Computed values

[r2SCAN+D3(BJ)-ATM+SOC] Ga7 In1 P8 (space group R3m), Te-on-P substitution (site 3 of 8), 1 in every 24 substituted (remark: doubtful: it includes the strain energy of another functional's geometry): substitution energy = 1.76 eV
[optB88-vdW] Ge1 S1 Se3 Sn1 (space group P-1), Te-on-Se substitution (site 1 of 3), 1 in every 12 substituted: substitution energy = 0.32 eV
[GGA-PBEsol] YPt4GaAl2 (space group R-3m), Pb substituting for Ga, 1 in 4: substitution energy = 2.96 eV
[HSE] La1 Pt1 Si2 (space group C2/c), Ga-on-Si substitution (3-fold site), 1 in every 16 substituted (remark: doubtful: it includes the strain energy of another functional's geometry): substitution energy = 0.16 eV
[SevenNet-0 (machine-learned potential)] Ti3AlN2 MAX phase, Mo-on-Ti substitution (6-fold site), 1 in every 24 substituted: substitution energy = 2.82 eV
[HSE] Al5 As6 In2 Sb1 (space group Cm), Pb-on-Al substitution (site 1 of 5), 1 in every 10 substituted: substitution energy = 2.02 eV
[GGA-PBEsol] Ga1 Si2 Y2 (space group P4/mbm), Sn-on-Ga substitution, 1 in every 6 substituted: substitution energy = 0.09 eV
[MACE-MPA-0 (machine-learned potential)] CaRuO4 (space group I41/amd), Ir substituting for Ru, 1 in 8 (remark: doubtful): substitution energy = 1.78 eV
[GGA-PBEsol] Po3 Rb2 (space group Cc), Ba-on-Rb substitution (site 2 of 2), 1 in every 12 substituted: substitution energy = -1.56 eV
[MACE-MPA-0 (machine-learned potential)] Ge3 Si4 Sn1 (space group C2), C-on-Sn substitution, 1 in every 6 substituted: substitution energy = 1.15 eV
[r2SCAN+SOC] As1 B3 In3 P5 (space group P3m1), Ga-on-B substitution (next to 3 As and 1 P), 1 in every 9 substituted: substitution energy = -1.40 eV
[MACE-MPA-0 (machine-learned potential)] Al1 Ga2 In1 Sb4 (space group P-42m), Hg-on-Ga substitution, 1 in every 8 substituted: substitution energy = 0.57 eV
[HSE] Ni1 O6 Po1 Sr2 (space group C2/m), S-on-O substitution (5-fold site), 1 in every 18 substituted: substitution energy = 2.47 eV
[GGA-PBEsol] C5 Si1 Ta4 Zr2 (space group Pm), Nb-on-Ta substitution (6-fold site), 1 in every 8 substituted: substitution energy = 0.10 eV
[r²SCAN] γ-TiAl, Ba-on-Ti substitution, 1 in every 16 substituted: substitution energy = 4.39 eV
[r²SCAN] S1 Ta2, P-on-S substitution in a sheet, 1 in every 8 substituted: substitution energy = 0.37 eV